## SiC (silicon carbide) (P63mc), interstitial helium at the basal 90° Shockley partial with an carbon core, 4H polytype, Burgers vector 1/3⟨1-100⟩, line along ⟨11-20⟩, glide plane (0001), core structure: glide set, with the single-period reconstruction, one defect per 12.3 Å of line
r²SCAN results
nearest-neighbor distance of He at the dislocation core, charge state 0: 2.03 Å
q_Löwdin(He) at the dislocation core, defect charge q = 0: 0.10 e
separation between the most favourable binding site and the centre of the dislocation core in charge state 0: 2.6 Å
excess Voronoi volume of its most stable site in the clean dislocation core, for charge state 0: 1.1 %